DFT results

## Mn₄ScN₅(101̄7) surface (#166)
DFT (r2SCAN) results
E_vac − E_F: 3.70 eV

## Ag₄Mg₁₄InSbTe₂₀ (#82)
r²SCAN+rVV10 results
magnetization M: 0.00 μB per atom